r²SCAN run on YLiI₄ [No. 10], two-dimensional (2D) nanosheet, 1-layer finished: ionization potential = 6.7 eV
HISS run on CoO₈Cl₂ [No. 148], two-dimensional (2D) nanosheet, 2-layer (remark: doubtful) finished: mean electron mass = 9.29 electron masses
r²SCAN run on ordered SnGe₁.₅Si₀.₅N₄ [No. 44], neutral N-site vacancy (next to 2 Ge and 2 Sn), simulation box of 28 atoms finished: mean outward shift of the defect site's first shell of neighbours = -0.020 Å, largest shift of a host atom = 0.228 Å
HSE06 run on ScAuAgGa, (110) film, about 9 Å thick, with Li for the outermost Ag finished: calculated band gap = 0.0 eV
PBEsol run on Co₄NbZr [No. 216], neutral Zr on the Co site, 24-atom simulation cell, with respect to the elemental phases finished: defect formation energy = 1.4 eV
SCAN+rVV10 run on Sn3Ge2Si [I-4m2], (100) surface, 8.6 Å film, hydrogen-capped finished: electron affinity = 3.7 eV
PBEsol+SOC run on AlCu₃Ni [No. 8] finished: density of states within about 0.4 eV of the Fermi level = 0.602 states/eV per atom, largest spin moment on one atom = 0.183 μB, largest orbital moment on one atom, in size = 0.015 μB
PBEsol run on Ta4Rh [I4/m], (110) surface, 10.1 Å film finished: surface energy = 3.6 J/m²
HSE06 run on PtIr₂Ti₃(101) surface [No. 123], 11.1 Å thick film finished: work function = 4.1 eV
HSE06 run on Ag₂GeS₂Se(110) surface [No. 36], 12.0 Å thick film finished: mean distance to the nearest neighbour = 2.321 Å, distance between the film's outermost nuclei = 10.98 Å, shortest distance between two atoms = 2.130 Å
r²SCAN run on Ni [Fm-3m], (111) surface, 10.0 Å film finished: density of states within about 0.2 eV of the Fermi level = 1.071 states/eV per atom, spin polarisation near the Fermi level = -72.95 %, largest spin moment on one atom = 0.776 μB
PET-OMat-S (machine-learned potential) run on Sn₃Ni(0001) surface [No. 176], 7.9 Å thick film finished: surface energy = 0.4 J/m²